DFT results

We ran r²SCAN with HSE06's shift on Ge29Si24Sb16Te31 glass (remark: a learned potential made the glass; this method failed a lab check: Tauc gap, between like materials) and found that its theoretical Tauc optical gap is 0.457 eV.
When Zr0.56Hf0.44O0.8N0.8 glass is calculated with r²SCAN with HSE06's shift (remark: a learned potential made the glass), the theoretical Tauc optical gap is 2.96 eV and the refractive index (633 nm) is 2.553.
When amorphous Zr86Ti14 oxide is calculated with r²SCAN with HSE06's shift (remark: a learned potential made the glass), the theoretical Tauc optical gap is 4.55 eV and the refractive index (633 nm) is 2.196.
We ran r²SCAN with HSE06's shift on amorphous Hf81Al13Ti6 oxide (remark: a learned potential made the glass) and found that its theoretical Tauc optical gap is 4.52 eV and its refractive index (633 nm) is 2.076.
We ran r²SCAN with HSE06's shift on amorphous Hf55Zr25Si20 oxynitride with 28% N (remark: a learned potential made the glass) and found that its theoretical Tauc optical gap is 4.00 eV and its refractive index (633 nm) is 2.217.
When Al0.7Zr0.24Si0.06O0.66N0.66 glass is calculated with r²SCAN with HSE06's shift (remark: a learned potential made the glass), the theoretical Tauc optical gap is 3.89 eV and the refractive index (633 nm) is 2.109.
When (Al2O3)0.905(SrO)0.095 glass is calculated with r²SCAN with HSE06's shift (remark: a learned potential made the glass), the theoretical Tauc optical gap is 5.46 eV and the refractive index (633 nm) is 1.683.
When (ZrO2)0.913(Sc2O3)0.087 glass is calculated with r²SCAN with HSE06's shift (remark: a learned potential made the glass), the theoretical Tauc optical gap is 5.05 eV and the refractive index (633 nm) is 2.201.